(010) Er2MgNi2 surface in Cmmm, no. 65 by RPBE => non-dissociative N2 adsorption energy with the RPBE functional -0.73 eV
LuOsSi in Pnma, (101) surface by RPBE => non-dissociative N2 adsorption energy with the RPBE functional -0.83 eV
(001) CaY2SnC surface in P4/mmm, no. 123 by RPBE => non-dissociative N2 adsorption energy with the RPBE functional -0.80 eV
(11-21) ZrTcP surface in P-62m, no. 189 by RPBE => non-dissociative N2 adsorption energy with the RPBE functional -0.48 eV
(101) LuCoSn surface in Pnma, no. 62 by RPBE => non-dissociative N2 adsorption energy with the RPBE functional -1.02 eV
Y3PdAg2In3 in P-62m, (11-21) surface by RPBE => non-dissociative N2 adsorption energy with the RPBE functional -0.35 eV
(100) B1 lanthanum monoantimonide surface by RPBE => non-dissociative N2 adsorption energy with the RPBE functional -0.10 eV, dissociative chemisorption energy of N2 with fragments on neighbouring sites at the RPBE level 1.22 eV
(201) Th2Ir2Pb surface in P4/mbm, no. 127 by RPBE => non-dissociative N2 adsorption energy with the RPBE functional -0.10 eV
Lu2Ru2Al in C2/c, (11-1) surface by RPBE => non-dissociative N2 adsorption energy with the RPBE functional -0.99 eV
(001) ErRuSi surface in P4/nmm, no. 129 by RPBE => non-dissociative N2 adsorption energy with the RPBE functional -0.33 eV
(210) PrMgSn surface in Pnma, no. 62 by RPBE => non-dissociative N2 adsorption energy with the RPBE functional -0.53 eV